CaAu2Ge2 (space group Fmmm)
functional: PBEsol
average DOS within approximately ±0.4 eV of the Fermi level: 0.311 states/eV per atom